First-principles data

Ge vacancy near the SiO2/strained Si0.5Ge0.5(001) interface (in-plane lattice parameter of Si), Si0.5Ge0.5 side of interface 2, d = 9.1 Å, NN = 2 Ge + 2 Si
functional: DFT-HSE06
remark: one site in one model; one charge is only metastable; this method missed its lab check
position of the vertical -3 → -4 level above the top of the valence band of Si0.5Ge0.5: 1.46 eV
relaxation energy after the vertical transition from charge -3 to -4: 0.17 eV
position of the vertical -4 → -3 level above the top of the valence band of Si0.5Ge0.5: 1.17 eV
relaxation energy after the vertical transition from charge -4 to -3: 0.12 eV
mass-weighted distortion ΔQ (-3/-4): 3.2 amu^½ Å